Calculated properties

## CaNi2Al (R-3m), on the lattice of CaNi2Ga
GGA-PBEsol results
density of states within about 0.2 eV of the Fermi energy: 0.598 states/eV per atom
mean Fermi velocity ⟨v_F⟩: 4.648 10⁵ m/s
intraband plasma frequency ω_p (isotropic average): 5.314 eV
free-carrier plasma energy in the ab plane: 6.141 eV
Drude plasma energy ħω_p along the c axis: 3.048 eV
direction-averaged ρλ: 10.10 10⁻¹⁶ Ω m²